First-principles data

* CaSr3Se4 (#65): the Wannier-Mott model (on r2SCAN's masses and permittivity) (remark: by the Wannier-Mott model) computed exciton binding energy included in the optical gap 0.12 eV
* Sn2GeO6 (P42/mnm): the Wannier-Mott model (on r2SCAN's masses and permittivity) (remark: by the Wannier-Mott model) computed exciton binding energy included in the optical gap 0.15 eV
* Ge11Se20F4 (#81): the Wannier-Mott model (on r2SCAN's masses and permittivity) (remark: by the Wannier-Mott model) computed exciton binding energy included in the optical gap 0.22 eV
* Ac2MgHfS6 (P21/c): the Wannier-Mott model (on r2SCAN's masses and permittivity) (remark: by the Wannier-Mott model) computed exciton binding energy included in the optical gap 0.13 eV